Calculated properties

| Formula | Space group | Theory | Magnetization M [μ_B/atom] |
|---|---|---|---|
| Co1 Pd4 Zn5 | P4/mmm, #123 | r2SCAN | 0.00 |
| Br6 Cs2 Pu1 Tl1 | Pmmn, #59 | r2SCAN+U | 0.50 |
| Ti8CrBi2 | Immm | r2SCAN | 0.00 |
| Cs1 K2 O8 P2 Yb1 | P-3m1, #164 | r2SCAN | 0.07 |
| Mg1 Si1 Y1 | Pnma, #62 | r2SCAN | 0.16 |
| Ag1 Cl6 Cu1 Rb2 | I4/mmm, #139 | r2SCAN+U+rVV10 | 0.00 |
| MgFeGa4 | Pmma | r2SCAN | 0.00 |
| Fe1 In3 Y8 | P6_3mc, #186 | r2SCAN | 0.06 |